First-principles data

Formula & Case & Method & Remark & Result \\
\hline
dissociation of adsorbed CH$_{3}$OH into adsorbed CH$_{2}$OH and H on C$_{2}$H$_{5}$-precovered Ru(0001) (5.9 C$_{2}$H$_{5}$ per nm²) & surface cell area 1.02 nm² & RPBE//rev-vdW-DF2 & the barrier may be too high, as the path starts above the reactants' lowest state; the reactant is unbound in this method, so this means little & activation barrier relative to the adsorbed reactant 1.66 eV \\
the reaction CH3OH* → CH3O* + H* on Rh(111) precovered with 1.9 (MeCp) per nm² & 1.57 nm² cell & RPBE//rev-vdW-DF2 & - & activation barrier relative to the adsorbed reactant 0.89 eV; reverse activation energy relative to the separately adsorbed products 0.69 eV \\